{"formula": "amorphous SiO2 with 4.1 F per nm², with adsorbed HfF4", "case": "molecular adsorption, coverage 0.69 nm⁻²", "xc": "r2SCAN+rVV10", "remark": "one small patch, and a learned potential made the glass; the surface is metastable, as it has a lower form", "deformation energy of the surface [eV]": 0.28, "deformation energy of the adsorbate [eV]": 0.17, "interaction energy of the deformed adsorbate and surface [eV]": -1.25, "nonlocal dispersion term of the adsorption energy [eV]": -0.39, "zero-point energy change on adsorption [eV]": 0.04, "highest harmonic wavenumber of the adsorbate [cm-1]": 668}
{"formula": "CO2 on chlorinated monoclinic HfO2(-111) with 2.3 singly coordinated (terminal) and 6.9 bridging Cl per nm²", "case": "molecular adsorption, coverage 0.76 nm⁻²", "xc": "r2SCAN+rVV10", "deformation energy of the surface [eV]": 0.00, "deformation energy of the adsorbate [eV]": 0.00, "interaction energy of the deformed adsorbate and surface [eV]": -0.24, "nonlocal dispersion term of the adsorption energy [eV]": -0.13, "zero-point energy change on adsorption [eV]": 0.02, "highest harmonic wavenumber of the adsorbate [cm-1]": 2407}
{"formula": "H2Se adsorbed on Ru(0001), with a full layer of H in fcc hollows", "case": "coverage 0.99 per nm², intact", "xc": "r2SCAN+rVV10", "deformation energy of the surface [eV]": 0.00, "deformation energy of the adsorbate [eV]": 0.00, "interaction energy of the deformed adsorbate and surface [eV]": -0.24, "nonlocal dispersion term of the adsorption energy [eV]": -0.16, "zero-point energy change on adsorption [eV]": 0.02, "highest harmonic wavenumber of the adsorbate [cm-1]": 2423}
{"formula": "acetylacetone (enol) adsorbed on Si(100)-(2×1), with one OH and one H on each dimer, and every OH on the same side of the row", "case": "coverage 0.85 per nm², intact", "xc": "r2SCAN+rVV10", "remark": "at best metastable, as a reacted form is lower in r2SCAN+rVV10", "deformation energy of the surface [eV]": 0.09, "deformation energy of the adsorbate [eV]": 0.04, "interaction energy of the deformed adsorbate and surface [eV]": -0.81, "nonlocal dispersion term of the adsorption energy [eV]": -0.28}
{"formula": "Zr(NEtMe)4 adsorbed on amorphous Al2O3 with 7.2 F per nm²", "case": "molecular adsorption, coverage 0.45 nm⁻²", "xc": "r2SCAN+rVV10", "remark": "one small patch, and a learned potential made the glass; the surface is metastable, as it has a lower form", "deformation energy of the surface [eV]": 2.45, "deformation energy of the adsorbate [eV]": 1.88, "interaction energy of the deformed adsorbate and surface [eV]": -7.10, "nonlocal dispersion term of the adsorption energy [eV]": -1.04}
{"formula": "SiH2Cl2 adsorbed on TiN(111), with a full layer of O in the places of the next N, and H on one O in three", "case": "coverage 1.08 per nm², intact", "xc": "r2SCAN+rVV10", "remark": "an idealized termination", "deformation energy of the surface [eV]": 0.01, "deformation energy of the adsorbate [eV]": 0.00, "interaction energy of the deformed adsorbate and surface [eV]": -0.48, "nonlocal dispersion term of the adsorption energy [eV]": -0.29, "zero-point energy change on adsorption [eV]": 0.02, "highest harmonic wavenumber of the adsorbate [cm-1]": 2285}
{"formula": "pyridine adsorbed on fluorinated β-Ga2O3(010), with 2.9 terminal F and 8.7 bridging F per nm²", "case": "molecular adsorption, coverage 0.73 nm⁻²", "xc": "r2SCAN+rVV10", "remark": "the surface is metastable, as it has a lower form", "deformation energy of the surface [eV]": 0.70, "deformation energy of the adsorbate [eV]": 0.04, "interaction energy of the deformed adsorbate and surface [eV]": -2.90, "nonlocal dispersion term of the adsorption energy [eV]": -0.31}
{"formula": "AlMe3 adsorbed on bare anatase TiO2(101)", "case": "molecular adsorption, coverage 0.86 nm⁻²", "xc": "r2SCAN+rVV10", "deformation energy of the surface [eV]": 0.55, "deformation energy of the adsorbate [eV]": 0.92, "interaction energy of the deformed adsorbate and surface [eV]": -3.12, "nonlocal dispersion term of the adsorption energy [eV]": -0.37}